Calculated properties

Within r2SCAN, an O atom (bonded to 2 In and 2 Zn; 3.70 Å from the defect) at interstitial H (charge -1; as a hydroxyl; nearest metals Zn at 2.3 Å, In at 2.5 Å, Zn at 2.5 Å, Zn at 2.7 Å and In at 3.0 Å) in amorphous InZnO_x (In/Zn = 1/1) (remark: such values missed their lab check; a learned potential made the glass; it may ionize in a larger cell; metals trap two of the electrons, and in HSE06 such forms are almost never as stable as charge +1; includes a lasting rearrangement of the glass) is found to have a quadrupole coupling C_Q of ¹⁷O of 2.42 MHz and a field-gradient asymmetry η of 0.52.